First-principles data

According to HSE06, Bi1 Ca1 Li1 in I4/mmm has a volume of 28 Å³ per atom.

According to optB88-vdW+U, β-Co2As2O7 in C2/m (at 5 GPa) has a largest spin moment on one atom of 2.747 μB.